| compound | space group | case | theory | volume [Å³/atom] |
|---|---|---|---|---|
| TaNbN2 | P-6m2 | +4.5% axial strain in the [11-20] direction | PET-OMat-S (machine-learned potential) | 11.3 |